{"compound": "the reaction CH3C(O)NCH2* + O* → CH3C(O)NCH* + OH* on Ru(0001)", "method": "optB88-vdW//rev-vdW-DF2", "remark": "not checked against measurements", "ΔE_rxn (species adsorbed separately) [eV]": 0.76}
{"compound": "MoOI3(ads) → MoOI2(ads) + I(ads) on the Mo(321) surface", "method": "RPBE//rev-vdW-DF2", "remark": "this method puts whole depositions too far uphill; a pose with a barely broken bond is lower; a bond is so stretched that an adsorbate may be little more than its pieces", "ΔE_rxn (species adsorbed separately) [eV]": -1.04}
{"compound": "methylated amorphous SiO2 as a model for SiOCH, with 2.8 Si–CH3 nm⁻² and 1.4 OH nm⁻²", "system": "reaction OH* + imidazole → N2C3H3* + H2O, 1.45 nm² cell", "method": "rev-vdW-DF2//r2SCAN+rVV10", "remark": "not checked against measurements; one patch of a glass that a learned potential made; the slab may have a lower form", "reaction energy to the adsorbed products, relative to the separated reactants [eV]": -0.08, "E(separated products) − E(separated reactants) [eV]": 0.42, "energy of desorption of the volatile product [eV]": 0.50}
{"compound": "surface step [RhO(Me-amd)]_ads → [RhO]_ads + [Me-amd]_ads on the Rh(111) facet", "system": "Me-amd: N,N'-dimethylacetamidinate", "method": "r2SCAN+rVV10//rev-vdW-DF2", "remark": "this method puts whole depositions too far uphill; the slab's lower magnetic state isn't used", "ΔE_rxn (species adsorbed separately) [eV]": 0.52}